Simulation summary

When an O atom (bonded to 1 In, 1 Ga and 1 Zn; 3.37 Å from the defect) at an O vacancy (charge +2; the missing O was bonded to 1 In, 1 Ga and 1 Zn; nearest metals Ga at 2.1 Å, In at 2.4 Å, Zn at 2.4 Å, Zn at 2.8 Å and In at 3.2 Å) in amorphous InGaZnO4 of low density (5.24 g/cm³) is calculated with r2SCAN (remark: such values missed their lab check; a learned potential made the glass), the quadrupole coupling C_Q of ¹⁷O is 5.15 MHz and the field-gradient asymmetry η is 0.36.